Simulation summary

According to HSE12s, A15 V₃Ge has a mean density of states in a window of roughly ±0.2 eV centred on EF of 0.948 states/eV per atom.